DFT results

TiN(111), with a full layer of O in the places of the next N, and H on one O in three, surface O atom (bonded to 3 Ti; accepting an H bond from N; 0.1 Å below the adsorbate-free surface's top heavy atom) beside reacted N2H4 (turned into H5N2 (with H from the slab, with no bond to the surface)), coverage 1.08 per nm²; r²SCAN+rVV10 (remark: an idealized termination; other products may be lower); shortest bond length O-Ti: 2.00 Å; longest bond length O-Ti: 2.05 Å; hydrogen-bond length from H to its acceptor (accepted from N): 1.61 Å